compound & symmetry & system & method & remark & substitution energy [eV] \\
\hline
cubic PdAl & P2$_1$3, no. 198 & Cd at the Al position, 1/16 substitution & PET-MAD-S 1.6 (machine-learned potential) & - & 1.36 \\
trigonal GeSi$_{11}$ & P31m, no. 157 & Sb at the Si position (site 5 of 5), 1/66 substitution & DFT-PBEsol & - & 0.85 \\
trigonal Pd$_2$Si & P31m, no. 157 & Cd at the Pd position (11-fold site), 1/18 substitution & DFT-r2SCAN & - & 1.16 \\
hexagonal AlB$_2$P$_3$ & P6$_3$mc, no. 186 & Ge at the B position (site 2 of 2), 1/16 substitution & DFT-r2SCAN & - & 1.72 \\
InGaPSb & P3m1 & As substituting for Sb, 1 in 9 & MACE-MPA-0 (machine-learned potential) & - & -0.31 \\
GeSi2 & Fmmm & Ga substituting for Ge (next to 2 Ge and 2 Si), 1 in 12 & DFT-HSE06 & - & 0.61 \\
orthorhombic Cd$_2$Zn$_3$O$_5$ & Imm2, no. 44 & Ag at the Cd position, 1/6 substitution & DFT-PBEsol & - & 2.77 \\
monoclinic Ca$_2$ScAgTe$_4$ & P2/m, no. 10 & Na at the Ca position (site 2 of 2), 1/8 substitution & DFT-r2SCAN & - & 2.09 \\
monoclinic TlBC$_4$N$_4$ & C2/c, no. 15 & P at the C position, 1/16 substitution & DFT-HSE06 & - & 1.88 \\
Cu2FeGeSe4 & Fmm2 & Ga substituting for Ge, 1 in 4 & DFT-r2SCAN & - & -0.85 \\
Hf6PtSe2 & P31m & I substituting for Se, 1 in 12 & SevenNet-l3i5 (machine-learned potential) & - & 2.18 \\
NiAs-type TiSe & P63/mmc & Mn substituting for Ti, 1 in 18 & DFT-PBEsol & doubtful: it relaxed to a cell whose proportions differ from the given one's by over 8% & 2.11 \\
CaCoSi & P4/nmm & Rh substituting for Co, 1 in 8 & DFT-HSE06 & - & -1.65 \\
orthorhombic CaAuIn$_2$ & Cmcm, no. 63 & Na at the Ca position, 1/8 substitution & DFT-HSE06 & doubtful & 1.07 \\
tetragonal PtS & P4$_2$/m, no. 84 & I at the S position, 1/16 substitution & r2SCAN+rVV10+SOC & - & 2.48 \\
L12 VCo$_3$ & - & Pd at the vanadium position, 1/8 substitution & MACE-MPA-0 (machine-learned potential) & - & 1.90 \\
trigonal IrRhNiAl$_3$ & P3m1, no. 156 & Si at the Al position (next to 3 Ir, 2 Ni and 3 Rh), 1/18 substitution & DFT-PBEsol & - & 0.56 \\
Hf5CuSb3 & P63/mcm & Bi substituting for Sb, 1 in 12 & DFT-r2SCAN & - & 1.02 \\
Mg6In2N & P4/mmm & Sn substituting for In, 1 in 8 & DFT-PBEsol & - & -0.31 \\
scheelite-type LuVO4 & I41/a & K substituting for Lu, 1 in 8 & r2SCAN+D3(BJ)-ATM & - & 10.25 \\
orthorhombic SrZrCu$_{10}$ & Pmmm, no. 47 & Ag at the Cu position (site 2 of 5), 1/20 substitution & r2SCAN+SOC & - & -0.04 \\
D022 VAl$_3$ & - & Ga at the Al position (site 1 of 2), 1/27 substitution & r2SCAN+SOC & - & 0.12 \\
orthorhombic RuC$_4$O$_4$ & Ibam, no. 72 & P at the O position (site 1 of 2), 1/16 substitution & DFT-HSE06 & doubtful: it includes the strain energy of another functional's geometry & 5.10 \\
hexagonal Mg$_3$Ru$_2$Ga$_3$ & P$\bar{6}$2m, no. 189 & Ni at the Ru position, 1/6 substitution & WC & doubtful: it includes the strain energy of another functional's geometry & 0.04 \\